Calculated properties

With LAK on r2SCAN geometries, we obtain for an O atom (bonded to 1 In and 2 Ga; 3.33 Å from the defect) at an O vacancy holding one H (charge -1; as H on metal; the missing O was bonded to 2 In and 1 Zn; nearest metals Zn at 1.7 Å, In at 1.7 Å, In at 2.3 Å, Zn at 3.2 Å and In at 3.3 Å) in low-density amorphous structure of InGaZnO4 at 5.53 grams per cubic centimetre (remark: such values missed their lab check; a learned potential made the glass; metals trap two of the electrons, and in HSE06 such forms are almost never as stable as charge +1) a ¹⁷O NMR quadrupolar coupling parameter C_Q of 5.11 MHz.